Computed values

With SevenNet-0 (machine-learned potential), we obtain for Pd1 Te2 (P-3m1) (+1.6% (0001) biaxial strain) a strain energy Es of 2.178 meV per atom and an average in-plane stress (σxx + σyy)/2 (tensile > 0) of 0.887 GPa.
With SCAN, we obtain for Cd1 S2 Zn1 (P-4m2) (+1.2% (001) biaxial strain) a strain energy Es of 1.209 meV per atom and an average in-plane stress (σxx + σyy)/2 (tensile > 0) of 0.814 GPa.
With PET-OMat-S (machine-learned potential), we obtain for hexagonal diamond Si (P63/mmc) (+3% biaxial strain in the (10-10) plane) a strain energy Es of 21.33 meV per atom and an average in-plane stress (σxx + σyy)/2 (tensile > 0) of 5.315 GPa.
Calculations on antifluorite Na2Te (-0.8% [110] uniaxial strain) with PET-OMat-S (machine-learned potential) yield a strain energy Es of 0.149 meV per atom and a σ (uniaxial, tension positive) of -0.187 GPa.